Calculated properties

Crystal  Functional  Remark  Activation energy for migration of interstitial F along [001] [eV]  Activation energy for migration of interstitial F along [1-20] [eV]
diffusion of fluorine along the Σ5 (210)[001] symmetrical tilt grain boundary in body-centered cubic molybdenum  PBEsol  the same calculation in r2SCAN missed its lab check  0.47  1.73